[MACE-MPA-0 (machine-learned potential)] Ag6Cu5Al (Amm2), neutral vacancy on the copper sublattice (V_Cu) (next to 7 Ag and 5 Cu), 36-atom simulation cell, with respect to the elemental phases: defect formation energy = 0.65 eV